Calculated properties

MoN [Pnma], Fe on N's site
functional: optB86b-vdW on r2SCAN geometries
remark: not checked against measurements; the perfect host can distort, which makes this less sure
solution energy (against bulk Fe and N2): 4.91 eV

ZB GaAs, Ir_Ga defect, +1 charge state, S = 1/2, near-C3v symmetry
functional: r2SCAN on HSE06 geometries
remark: sensitive to the k-mesh
net spin on all the As atoms: 0.38 electrons
net spin on all the Ga atoms: 0.21 electrons
net spin on all the Ir atoms: 0.41 electrons